First-principles data

r2SCAN meta-GGA gives ZnRu2O5 [C2/c] an atomic volume of 10.8 Å3/atom. r2SCAN meta-GGA gives Cu7O3 [Pmmm] an atomic volume of 11.1 Å3/atom. r²SCAN+U gives FeGaRh2O6 [P-6m2] an atomic volume of 10.7 Å3/atom. r2SCAN meta-GGA predicts that SrSc2TiS6 [P21/c] has an atomic volume of 21.3 Å3/atom. r2SCAN meta-GGA predicts that Zr2AgSi [P-1] has an atomic volume of 18.9 Å3/atom. r2SCAN meta-GGA gives Mn3Pd2Zn [C2/m] an atomic volume of 14.9 Å3/atom. r²SCAN+rVV10 predicts that Y6TiF22 [P-1] has an atomic volume of 12.9 Å3/atom. r²SCAN+rVV10 gives BiNbSe4 [P2/c] an atomic volume of 23.8 Å3/atom. r²SCAN+rVV10 gives La3MoS6 [Pmc21] an atomic volume of 22.5 Å3/atom. r²SCAN+rVV10 gives CuInXeBr4 [P-3] an atomic volume of 31.2 Å3/atom. GGA-PBEsol predicts that La9Co2Bi9 [I4/mmm] has an atomic volume of 32.2 Å3/atom. r2SCAN meta-GGA gives MgIn2Ga [R3m] an atomic volume of 24.3 Å3/atom. r2SCAN meta-GGA predicts that InTa2N2 [P3m1] has an atomic volume of 13.6 Å3/atom. r2SCAN meta-GGA predicts that V2CrAl [F-43m] has an atomic volume of 14.2 Å3/atom. r2SCAN meta-GGA gives Zr2AgB3 [P-3m1] an atomic volume of 12.7 Å3/atom. r2SCAN meta-GGA predicts that ScMo [Pm-3m] has an atomic volume of 18.8 Å3/atom.